Calculations on HfNiCuIn (F-43m) with r2SCAN yield a shear modulus of 60.2 GPa, a modulus of elasticity of 159 GPa, a Poisson ratio (ν) of 0.32, a calculated density of 11.1 g/cm^3, a bulk modulus under hydrostatic loading of 150 GPa and an elastic anisotropy index Aᵁ of 1.1.